First-principles data

TiMnIrGe [F-43m]; HISS; lowest zone-center optical phonon frequency (negative if imaginary) 209.3 cm^-1
Pb4SO3 [P-43m]; DFT-PBEsol; lowest zone-center optical phonon frequency (negative if imaginary) -88.19 cm^-1
Mn3Co4Ga [P4/mmm]; MACE-MPA-0 (machine-learned potential); lowest zone-center optical phonon frequency (negative if imaginary) 134.5 cm^-1
CoRuAgCu [Pmm2]; DFT-PBEsol; lowest zone-center optical phonon frequency (negative if imaginary) 90.55 cm^-1